Crystal & System & Method & Remark & Result \\
\hline
cyclo-[CH2CH2CH2CH2CH2] on Al-terminated Ni2Al3(10-11) & - & optB88-vdW//rev-vdW-DF2 & the same calculation in rev-vdW-DF2 missed its lab check & surface binding energy of the adsorbate, E_b (negative if bound) -0.50 eV; ΔE_form (ref. CH4(g) and H2(g)) 2.98 eV \\
SiO2(101) (α-cristobalite, single SiOH: 4.9 nm⁻²) & O atom (in CHMnO2; bonded to C; accepting an H bond from O) of the adsorbed product of the step O-Mn(EtCp)* + HCOOH → O-Mn(O2CH)* + EtCpH (earlier: Mn(EtCp)2 binds at O-H and loses EtCp as EtCpH), coverage 0.61 × 10¹⁴ cm⁻² & HSE06 ΔSCF on r2SCAN+rVV10 geometries & its lab check passed, but had no case like this; the product may have lower forms & E_B(O 1s) (adsorbate-free surface E_vac = 0, calibrated to one experimental line) 537.76 eV; ΔE_B(O 1s) relative to the substrate line -0.19 eV \\
amorphous In-Zn mixed oxide with a molar In-to-Zn ratio of 5:1 & Zn atom (neighbours O at 1.98, 1.98, 2.00 and 2.04 Å; nearest metal In at 3.10 Å; 2.34 Å from the defect) at interstitial H (charge +1; as a hydroxyl; nearest metals Zn at 2.3 Å, Zn at 2.3 Å, In at 2.5 Å, In at 2.6 Å and In at 2.7 Å) & r2SCAN & such values missed their lab check; a learned potential made the glass & ⁶⁷Zn C_Q -16.5 MHz; quadrupolar asymmetry 0.24 \\
adsorbate-free TiN(100) & one impact of a neutral 5 eV O atom, normally incident, impact parameters 1.08 Å (N, at the top) and 1.12 Å (Ti, 0.2 Å below the top), 0 K, depth zero at the highest host atom, positive inward, negative outward & r2SCAN molecular dynamics & the total energy wasn't well conserved; one trajectory, not a mean & lattice kinetic energy of the slab at time 1.1 fs 0.00 eV; lattice kinetic energy of the slab at time 8.7 fs 0.13 eV; lattice kinetic energy of the slab at time 15.5 fs 0.54 eV; lattice kinetic energy of the slab at time 23.1 fs 1.20 eV; lattice kinetic energy of the slab at time 24.1 fs 1.49 eV; lattice kinetic energy of the slab at time 34.8 fs 3.15 eV \\